## V$_{5}$Al (space group Cmmm), (100) slab, 6.4 Å thin film
MACE-MPA-0 (machine-learned potential) results
γ$_{surf}$: 2.3 J m-2

## CaAu$_{2}$Al (space group R$\bar{3}$m), (11$\bar{2}$0) slab, 8.9 Å thin film
HSEsol results
remark: doubtful: it includes the strain energy of another functional's geometry
γ$_{surf}$: 1.1 J m-2